Task: estimate the transition-state theory on rev-vdW-DF2//r2SCAN+rVV10 (no better than guessing on published processes) result for the initial uptake of tetrakis(dimethylamido)hafnium with no inhibitor on clean Ta(110) compared with amorphous HfO$_{2}$ with an OH density of 6.7 nm⁻² (precursor pressure at the surface 10 Pa) (remark: this method missed its lab check on sticking probabilities; first steps on ideal surfaces, not a film's selectivity; one patch of a glass that a learned potential made; this approach missed its lab check on selectivity; uptake on Ta(110) may be too high).
Answer: orders of magnitude by which uptake on Ta(110) is faster than on HfO$_{2}$ at 150 °C 0.0, orders of magnitude by which uptake on Ta(110) is faster than on HfO$_{2}$ at 250 °C 0.0 and orders of magnitude by which uptake on Ta(110) is faster than on HfO$_{2}$ at 350 °C 0.2